DFT results

Q: What does DFT (PBEsol) give for Bi2RuAlO6 (I4/m)?
A: The net spin moment is 0.1 Bohr magnetons per atom.

Task: estimate the DFT (PBEsol) result for the hafnium zirconium vanadium nitride HfZrVN3 (Imm2) (biaxially strained by +2% in the (001) plane).
Answer: net spin moment 0.2 Bohr magnetons per atom

Task: estimate the DFT (PBE) result for the cadmium manganese oxide CdMnO2 (C2/m) (under uniaxial strain of -0.8% in the [100] direction).
Answer: net spin moment 0.0 Bohr magnetons per atom

Q: What does DFT (PBEsol) give for Mn4Te3Se (R-3m) (under uniaxial strain of -0.75% in the [0001] direction)?
A: The net spin moment is 0.0 Bohr magnetons per atom.

Task: estimate the PBE+U result for the rubidium europium tantalum oxide Rb2EuTa2O7 (Cmcm).
Answer: net spin moment 0.6 Bohr magnetons per atom

Q: What does MS2 give for NiAs-type FeS (P63/mmc) (on the lattice of FeSe)?
A: The net spin moment is 1.8 Bohr magnetons per atom.

Task: estimate the PBE+U result for the silver vanadium fluoride AgV3F10 (Fdd2).
Answer: net spin moment 0.4 Bohr magnetons per atom

Task: estimate the DFT (PBE) result for the chromium aluminum oxide Cr2AlO4 (I4_1/amd).
Answer: net spin moment 0.0 Bohr magnetons per atom